W3Co2Al (P2/c)
functional: r²SCAN
remark: the magnetic order is undecided
largest site-resolved magnetic moment: 2.10 μ_B
J_s: 0.32 T
absolute spin polarisation at the Fermi level: 23 %
E(lowest non-FM order) − E(FM): 0.0 meV per magnetic atom

YC (P-6m2)
functional: r2SCAN+rVV10
largest site-resolved magnetic moment: 0.08 μ_B
J_s: 0.04 T
absolute spin polarisation at the Fermi level: 30 %

LiMnP (P-62m)
functional: HSE06
calculated E_g: 0.24 eV

AgSbTeS (C2/m)
functional: vdW-DF3-opt2
ΔE vs. competing phases: 67 meV/atom

Nb2Mn3Al (P6_3/mmc)
functional: r²SCAN
calculated E_g: 0.00 eV

La2NiO5 (P21/c)
functional: r²SCAN
ΔH_f: -2.70 eV atom⁻¹

InSn3Sb (R-3m), (10-11)-oriented surface
functional: r2SCAN+rVV10
γ_surf: 0.69 J/m2

LaHf4Mo2 (Cmmm)
functional: r²SCAN
ρ: 11.38 g/cm3
ΔE vs. competing phases: 73 meV/atom
density of states at the Fermi energy: 0.86 per eV per atom